DFT results

vaterite LuBO$_3$ (space group C2/c) by PBEsol, at the excited state's structure => depth of Ce³⁺'s 5d level below the conduction band 1.31 eV